DFT results

| crystal | space group | method | remark | result |
|---|---|---|---|---|
| BiSb3Te6 | Cm, no. 8 | r²SCAN+D3(BJ) | - | highest zone-centre vibration of the computed cell 170.9 cm⁻¹; energy of mixing from Bi2Te3 and Sb2Te3 in the R3m structure 1.284 meV/atom |
| stannite Cu2HgSnSe4 | I-42m | r2SCAN | - | highest zone-centre vibration of the computed cell 228.8 cm⁻¹ |
| Pb4Sn2SeSTe4 | C2 | PET-OMAD-S (machine-learned potential) | - | highest zone-centre vibration of the computed cell 148.4 cm⁻¹ |
| ZnSe | P4_2/mnm, no. 136 | Stillinger-Weber (force field) | - | highest zone-centre vibration of the computed cell 383.8 cm⁻¹ |
| Ga2AlInAs4 | I-4, no. 82 | HSE06 | - | highest zone-centre vibration of the computed cell 346.5 cm⁻¹; energy of mixing from InGa3As4 and InAl3As4 in the I-42m structure 1.526 meV/atom |
| MgCN2 | R-3m, no. 166 | rVV10 | - | highest zone-centre vibration of the computed cell 2070 cm⁻¹ |
| SiSeS | P2_1, no. 4 | HSE06+D3 | - | highest zone-centre vibration of the computed cell 583.1 cm⁻¹; energy of mixing from SiS2 and SiSe2 in the P21/c structure 4.848 meV/atom |
| YLaO3 | R-3, no. 148 | r2SCAN | - | highest zone-centre vibration of the computed cell 554.3 cm⁻¹ |
| LiAg5Sb2O8 | P-4 | HSE06 | - | highest zone-centre vibration of the computed cell 716.0 cm⁻¹ |
| SnPtS4 | C2/m, no. 12 | rVV10 | doubtful: it relaxed to a cell whose proportions differ from the given one's by over 8% | highest zone-centre vibration of the computed cell 319.6 cm⁻¹ |
| SnTiCaBaO6 | F-43m, no. 216 | HSE06 | - | highest zone-centre vibration of the computed cell 832.8 cm⁻¹ |
| InGaAsP | R3m | r2SCAN | - | highest zone-centre vibration of the computed cell 375.8 cm⁻¹; energy of mixing from InGaP2 and InGaAs2 in the R-3m structure 16.48 meV/atom |